Computed values

When monoclinic ThCBr (space group #12) is calculated with r2SCAN+rVV10, the plasma frequency anisotropy ω_p,mid/ω_p,max along the principal axes is 0.86.